Calculated properties

HSE06 predicts that the tantalum–nitrogen complex (Ta_Hf–N_O) in orthorhombic hafnium oxide HfO2 (Pca21, No. 29) (charge +1, spin 1/2, on the O site with 3 Hf at a mean 2.10 Å, about C1 symmetry, nucleus: O with 1 Ta at 2.07 Å and 2 Hf at 2.08 to 2.18 Å, 2.63 Å from the atom with the most spin) (remark: the electron may be partly the host's own) has a p-projected spin magnetization within the atom's PAW sphere of 0.030 electrons.

r2SCAN gives Si on C's site next to interstitial H in C (Fd-3m) (net spin 1 μB at charge 0 and 0 μB at charge -1, in a metastable form at charge 0) (remark: the pair isn't bound at some charges) a ΔQ (0/-1) of 0.67 amu^½ Å and a maximum atomic displacement between charge states 0 and -1 of 0.10 Å.